DFT results

(010) surface of antipolar orthorhombic (Pbca) HfO2, long axis a, with water at a chemical potential of -1.5 eV from a free molecule's energy at 0 K, lowest termination found by r2SCAN+rVV10 (remark: not checked against measurements) → water coverage 4.0 H2O per nm²
o-ZrO2(010) surface (polar Pca21 phase), polar axis c, with water at a chemical potential of -1.5 eV from a free molecule's energy at 0 K, lowest termination found by r2SCAN+rVV10 (remark: not checked against measurements) → water coverage 7.5 H2O per nm²